Crystal, Space group, Case, Theory, Remark, Result, measured
Co1 Ni1 Si2, -, "(110) thin film, ~9 Å thick ({110} of the parent tetragonal lattice), outermost Co replaced by Fe", GGA-PBE, -, net magnetic moment μ 0.19 μB/atom, -
ferroelectric LiNbO3, "R3c, #161", -, GGA-PBEsol, -, compression modulus 116 GPa, bulk modulus = 112 GPa
Pd1 Te2 (001) surface, "Pa-3, #205", 13.1 Å slab, GGA-PBEsol, -, mean nearest-neighbour (NN) spacing 2.691 Å; film thickness (nucleus to nucleus) 11.64 Å; closest atom–atom distance 2.674 Å, -
ordered Na0.5Li0.5NbO3, "R3, #146", -, GGA-PBE, doubtful: it includes the strain energy of another functional's geometry, energy relative to the composition-weighted average of LiNbO3 and NaNbO3 in their R3c forms 16.27 meV per atom, -
H2 Mg4 O5, "P-3m1, #164", "two-dimensional crystal, 2-layer slab", DFT-LDA, -, electron affinity 1.11 eV, -
ThCr2Si2-type BaCo2As2, -, "Zn on the Co site (Zn_Co), with 10% zinc", GGA-PBE, -, DOS within ~0.4 eV of EF 0.798 states/eV per atom; spin polarisation in the vicinity of the Fermi level 3.26 %; net μ_spin per cell 4.717 Bohr magnetons; largest single-site spin moment (m_max) 0.553 Bohr magnetons, -
Nb1 O8 Sc1 Ta1 Y1, "P2, #3", -, MS2, doubtful: it includes the strain energy of another functional's geometry, heat of formation -3.24 eV atom⁻¹, -
In3TeSeS, Cm, -, PET-MAD-S 1.6+D3(BJ) (machine-learned potential), -, lowest zone-center optical phonon frequency (negative if imaginary) 34.71 cm⁻¹, -